According to LDA, moncheite (platinum ditelluride) has an out-of-plane (c-axis) ρλ product of 16.82 10⁻¹⁶ Ω m². At the PBEsol level, cubic IrNb3 (Pm-3n, cubic) ((001) in-plane biaxial strain of +1.2%) (remark: doubtful: the k-mesh, or the interpolation on it, may be too coarse) shows a DOS within ~0.2 eV of E_F of 0.661 states/eV per atom.